DFT results

formula, symmetry, system, theory, remark, result
extra Ag atom in amorphous sp²-bonded BN, -, "charge state +1, ground-state site in each structural model, averaged over models", r²SCAN, the glass is a bond-switching model, Ag Bader charge 0.58 e; N↑ − N↓ 0.0 μB
interstitial Ag atom in OSG (SiCOH) with two methyl groups per three Si atoms, -, "net charge +1, mean of the cells", r²SCAN, the glass is a bond-switching model, Bader charge of silver (Ag) at the saddle point of the diffusion hop 0.71 e; net spin moment at the transition state of migration 0.0 μB; d_NN(Ag) at the migration transition state 2.11 Å; distortion energy of the amorphous matrix at the saddle point for migration 0.53 eV
AuAl2, Fm-3m, "Ag migration by the vacancy mechanism, on Al's site, paired with a vacancy of Al", r²SCAN, -, "Q_B(Ag, TS) from Bader charge analysis -0.22 e; magnetic moment of Ag at the transition state 0 μB; transition-state relaxation volume 5.2 Å^3; minimum Ag-Au distance at the transition state 2.74 Å; minimum Ag-Al distance at the transition state 2.77 Å"
Ag_i in amorphous ZrSiO4, -, "net charge +1, mean of the cells", r²SCAN, a learned potential made the glass, Bader charge of silver (Ag) at the saddle point of the diffusion hop 0.65 e; net spin moment at the transition state of migration 0.0 μB; d_NN(Ag) at the migration transition state 2.19 Å; distortion energy of the amorphous matrix at the saddle point for migration 0.86 eV